manganese aluminum (P4/mmm), Sb at the Al position (SbAl), sublattice concentration 1/16
functional: DFT (PBEsol)
D(E) averaged from about 0.4 eV below to about 0.4 eV above EF: 0.589 states/eV per atom
degree of spin polarisation around EF: -40.93 %
maximum local spin moment: 2.300 μ_B

Ta6Ru5Rh (C2/m), (100) surface, 12.5 Å film
functional: hybrid DFT (HSE06)
work function Φ: 4.55 eV

MgZrRhIn (F-43m)
functional: hybrid DFT (HSE06)
me*: 0.61 m_0

WMo2Ge6 (Immm), (010) surface, 8.2 Å film
functional: PET-OMat-S (machine-learned potential)
E_surf: 1.28 J/m2

Cu₂HfSSe₂(0 0 1) (C2/m), 13.3 Å slab
functional: r²SCAN+D3(BJ)
VBM depth below vacuum: 4.57 eV

Ba2SrMg (P4/mmm), In substituting for Mg, 1 in 8
functional: DFT (PBEsol)
substitutional energy: -0.91 eV

Ta₆CoC₃S₆ (C2/m), neutral S vacancy (VS) (site 2 of 2), 32-atom supercell, referenced to the pure elements
functional: DFT (r2SCAN)
formation enthalpy: 2.76 eV

PdCuSn (I4/mmm)
functional: DFT (r2SCAN)
D(E) averaged from about 0.2 eV below to about 0.2 eV above EF: 0.347 states/eV per atom

CsPbTlCl₆ (P312)
functional: PET-OMAD-S (machine-learned potential)
formation energy: -1.19 eV atom⁻¹

V3PtS7Te (R3m)
functional: hybrid DFT (HSE06)
net magnetization: 0.25 μB/atom

HfRuNiSi2 (I-4m2), (100) surface, 3.8 Å film
functional: DFT (r2SCAN)
work function Φ: 4.39 eV

Zr₂Al₂Si₂C₅ (R-3m), O at the C position (OC) (4-fold site), sublattice concentration 1/15
functional: DFT (PBEsol)
D(E) averaged from about 0.4 eV below to about 0.4 eV above EF: 0.184 states/eV per atom